Formula, System, Method, Remark, Si-29 contact hyperfine constant [MHz], Axial spin-dipolar term b of the ²⁹Si A-tensor (A∥ = a_iso + 2b) [MHz]
diamond cubic Si, "Pt_Si center, charge -1, spin 1/2, about C1 symmetry, nucleus: Si with 4 Si at 2.34 to 2.36 Å, 3.86 Å from the atom with the most spin", hybrid DFT (HSE06), not the lowest state that a search found; the ground state is unsure; the isotropic part lacks core polarization, -34.2, -4.08